Task: estimate the CCSD(T)//ωB97X-D3(BJ) result for the gas-phase DEA reaction GeFCl + e⁻ → GeF + Cl⁻ (remark: not checked against measurements).
Answer: thermochemical threshold energy at 0 K 0.67 eV

Task: estimate the CCSD(T)//ωB97X-D3(BJ) result for the gas-phase dissociative electron attachment e⁻ + BH(NH2)2 → BH(NH2) + NH2⁻ (remark: not checked against measurements).
Answer: thermochemical threshold energy at 0 K 4.75 eV

Task: estimate the PBE0-D3(BJ)//ωB97X-D3(BJ) result for the gas-phase dissociative electron attachment e⁻ + V(iPr)Cl3 → V(iPr)Cl2⁻ (rearranged) + Cl (remark: not checked against measurements).
Answer: thermochemical threshold energy at 0 K 1.45 eV

Q: What does r2SCAN-D4//ωB97X-D3(BJ) give for the gas-phase dissociative electron attachment e⁻ + WBr2 → WBr⁻ + Br (remark: not checked against measurements; includes a large, rough spin-orbit shift; a ground state's spin is unsure)?
A: The thermochemical threshold energy at 0 K is 2.61 eV.

Q: What does B2GP-PLYP-D3(BJ)//ωB97X-D3(BJ) give for the gas-phase ion-pair formation e⁻ + Zr(allyl)Cl3 → ZrCl3⁻ + allyl⁺ + e⁻ (remark: not checked against measurements; a ground state's spin is unsure; spin-contaminated)?
A: The thermochemical threshold energy at 0 K is 9.52 eV.

Task: estimate the PBE0-D3(BJ)//ωB97X-D3(BJ) result for the dissociative (e,2e) ionization of gas-phase InH(OH) to OH⁺ and neutral InH (remark: not checked against measurements).
Answer: thermochemical threshold energy at 0 K 15.35 eV

Q: What does CCSD(T)//ωB97X-D3(BJ) give for the gas-phase ion-pair formation e⁻ + SiH2(OtBu) → SiH2⁻ + OtBu⁺ (rearranged) + e⁻ (remark: not checked against measurements)?
A: The thermochemical threshold energy at 0 K is 8.65 eV.

Task: estimate the B2GP-PLYP-D3(BJ)//ωB97X-D3(BJ) result for the gas-phase dissociative electron attachment e⁻ + Fe(CO)3 → Fe(CO)2⁻ + CO (remark: not checked against measurements; spin-contaminated; a ground state's spin is unsure).
Answer: thermochemical threshold energy at 0 K 1.19 eV

Q: What does PBE0-D3(BJ)//ωB97X-D3(BJ) give for the gas-phase ion-pair formation e⁻ + NiCl(NH2) → NiCl⁺ + NH2⁻ + e⁻ (remark: not checked against measurements)?
A: The thermochemical threshold energy at 0 K is 11.69 eV.

Q: What does B2GP-PLYP-D3(BJ)//ωB97X-D3(BJ) give for dissociative ionization of gas-phase InH<sub>3</sub>(PH<sub>3</sub>) by electron impact to give InH<sub>2</sub>(PH<sub>3</sub>)⁺ + H + 2e⁻ (remark: not checked against measurements)?
A: The thermochemical threshold energy at 0 K is 8.78 eV.

Task: estimate the B2GP-PLYP-D3(BJ)//ωB97X-D3(BJ) result for the gas-phase DEA reaction MoCl<sub>2</sub> + e⁻ → MoCl + Cl⁻ (remark: not checked against measurements).
Answer: thermochemical threshold energy at 0 K 0.44 eV

Q: What does PBE0-D3(BJ)//ωB97X-D3(BJ) give for WO(OH)⁻ formation by electron attachment to gas-phase WO<sub>2</sub>(OH) with loss of a neutral oxygen atom (remark: not checked against measurements; a ground state's spin is unsure)?
A: The thermochemical threshold energy at 0 K is 5.79 eV.

Q: What does r2SCAN-D4//ωB97X-D3(BJ) give for the gas-phase ion-pair formation e⁻ + SnH2(NH3) → SnH2⁻ + NH3⁺ + e⁻ (remark: not checked against measurements)?
A: The thermochemical threshold energy at 0 K is 9.47 eV.

Task: estimate the r2SCAN-D4//ωB97X-D3(BJ) result for the gas-phase ion-pair formation e⁻ + Hdmpd → (CH3)2CCHCCH2⁺ + CH3⁻ + e⁻ (parent molecule: 2,4-dimethyl-1,3-pentadiene) (remark: not checked against measurements).
Answer: thermochemical threshold energy at 0 K 10.00 eV

Q: What does B2GP-PLYP-D3(BJ)//ωB97X-D3(BJ) give for the gas-phase dissociative electron attachment e⁻ + GeCl4(NMe3) → GeCl3(NMe3)⁻ (as loosely held pieces) + Cl (remark: not checked against measurements)?
A: The thermochemical threshold energy at 0 K is 0.03 eV.

Q: What does ωB97M-V//ωB97X-D3(BJ) give for the gas-phase dissociative ionization e⁻ + SnFBr3 → SnBr3⁺ + F + 2 e⁻ (remark: not checked against measurements)?
A: The thermochemical threshold energy at 0 K is 12.79 eV.